- CaCu2SiSe4 (I222): r2SCAN volume 22 Å³/atom
- Ti4Co7Si6 (Im-3m), neutral Co-on-Ti antisite, 34-atom cell: r2SCAN mean radial shift ⟨Δr⟩ of the defect's first neighbours (negative if inward) -0.032 Å, maximum host-atom displacement Δr_max 0.080 Å